First-principles data

When a surface N atom (bonded to 4 Ga; 2.3 Å below the surface's top heavy atom; one of 7 alike) of GaN(0001), with three F for every four top Ga atoms is calculated with r2SCAN+rVV10 (remark: the slab has an unscreened polarization field), the shortest bond length N-Ga is 1.95 Å and the longest bond length N-Ga is 1.99 Å.